DFT results

Bi<sub>2</sub>Nb<sub>3</sub>S<sub>6</sub>(10-10) in P6<sub>3</sub>/mcm, top layer BiNbS<sub>2</sub>, then BiNbS<sub>2</sub>
functional: r2SCAN
WF: 4.30 eV

VMoC(10-10) in P3m1, top layer V, then C
functional: r2SCAN
WF: 3.29 eV

MnGa<sub>3</sub>(111) in P4<sub>2</sub>/mnm, top layer half a plane of Ga, then Ga
functional: r2SCAN
WF: 4.18 eV

CaNi4Sn2 in I4/mcm, (101) surface, ending in Ni over Sn
functional: r2SCAN
WF: 3.95 eV

CaIr<sub>3</sub>Si<sub>7</sub>(10-11) in R-3c, top layer half a plane of IrSi, then Si
functional: r2SCAN
WF: 4.38 eV

BaLaMn2O6 in P4/mmm, (001) surface, ending in BaO over Mn
functional: r2SCAN
WF: 1.50 eV

Y5Pt2Sb in I4/mcm, (110) surface, ending in Pt over 2 Y
functional: r2SCAN
WF: 3.29 eV

HfNi3 in R-3m, (10-11) surface, ending in 2 Ni over Ni
functional: r2SCAN
WF: 4.58 eV

Ta<sub>2</sub>Au(110) in P4<sub>2</sub>/mnm, top layer Ta<sub>6</sub>Au<sub>2</sub>, then TaAu<sub>2</sub>
functional: r2SCAN
WF: 4.36 eV

V<sub>2</sub>CuAl(100) in P2<sub>1</sub>/m, top layer VCu, then VAl
functional: r2SCAN
WF: 4.50 eV

Ba<sub>2</sub>SnSbSe<sub>5</sub>(001) in Cmc2<sub>1</sub>, top layer Se, then Sb and Se
functional: r²SCAN+rVV10
WF: 4.68 eV

AgGeSeS<sub>2</sub>(20-1) in C2/m, top layer Se, then Ag
functional: r²SCAN+rVV10
WF: 5.37 eV

Hf<sub>2</sub>NiRuSb<sub>2</sub>(001) in I-42d, top layer Hf<sub>2</sub>Sb<sub>2</sub>, then NiRu
functional: r2SCAN
WF: 3.36 eV

LaTi<sub>2</sub>Ir<sub>2</sub>(103) in I4/mmm, top layer Ti, then Ir
functional: r2SCAN
WF: 3.33 eV

SrAgGa(0001) in P-6m2, top layer AgGa, then Sr
functional: r2SCAN
WF: 4.23 eV

cubic perovskite SrNbO<sub>3</sub>(210) in Pm-3m, top layer half a plane of SrO, then NbO<sub>2</sub>
functional: r2SCAN
WF: 2.36 eV